First-principles data

double perovskite Sr2MgWO6 [I4/m], neutral vacancy on the magnesium sublattice, calculated in a cell of 40 atoms by LAK → net spin moment of the cell 2 μB, largest spin moment on one atom 0.186 μB
AlB2-type HfB2 [P6/mmm], neutral H interstitial, under +1.6% of biaxial strain in the (0001) plane, 24-atom cell, Hf-rich by LAK → formation energy 1.92 eV
NbSeTe [P63mc] by rev-vdW-DF2 → formation energy -0.64 eV per atom
Si8GeC5Sn2 [P3m1] by PBE → theoretical band gap 0.00 eV
BPS4 [I-4] by MACE-MPA-0 (machine-learned potential) → shear modulus (Hill average) 21.78 GPa, Young's modulus (Hill average) 54.15 GPa, elastic constant C11 67.65 GPa, elastic constant C12 6.39 GPa, elastic constant C13 27.96 GPa, elastic constant C33 57.70 GPa
BeTiB [P-6m2], (11-20)-oriented surface, 4.9 Å thick by PBE → density of states within about 0.2 eV of the Fermi level 0.682 states/eV per atom
ZnCdSeTe [Cm] by PBEsol → density 5.713 g/cm³, mean distance to the nearest neighbour 2.552 Å, lattice constant a 7.411 Å, lattice constant b 12.85 Å, lattice constant c 7.040 Å, β of the conventional cell 90.04 °
NbWSe4 [P-6m2], substitutional chlorine impurity at the selenium site (next to 3 W), 1/16 substitution by rev-vdW-DF2 → density of states within about 0.4 eV of the Fermi level 0.424 states/eV per atom
MoNbS2Se2 [P3m1] by PBE+D3(BJ) → density of states within about 0.4 eV of the Fermi level 0.386 states/eV per atom
Mg2CdZn3O6 [R3] by SevenNet-l3i5 (machine-learned potential) → shear modulus (Hill average) 36.91 GPa, Young's modulus (Hill average) 100.0 GPa, highest zone-centre vibration of the computed cell 556.5 cm⁻¹, energy of mixing from MgZnO2 and CdZnO2 in the P3m1 structure -3.943 meV/atom, Poisson's ratio (Hill average) 0.355, longitudinal speed of sound in a polycrystal 5.838 km/s
RbKCl2 [P4/mmm], (110) surface, 9.8 Å film by PET-OMat-S (machine-learned potential) → surface energy 0.10 J/m²
Ga2AlNP2 [Cm], (0 1 0)-oriented surface, 5.5 Å thick by PBE → mean distance to the nearest neighbour 2.056 Å, distance between the film's outermost nuclei 4.280 Å, shortest distance between two atoms 1.810 Å